DFT results

[DFT-LDA] TiHfPt2Se8 (titanium hafnium platinum selenide) (P2/m) (remark: doubtful: it includes the strain energy of another functional's geometry): energy of mixing from TiPt3Se8 and TiHf3Se8 in the P2/m structure = 55.89 meV/atom
[rev-vdW-DF2] TiHf2PtSe8 (titanium hafnium platinum selenide) (P2/m) (remark: doubtful: the cell and its end members may not have kept one structure): energy of mixing from TiPt3Se8 and TiHf3Se8 in the P2/m structure = 30.88 meV/atom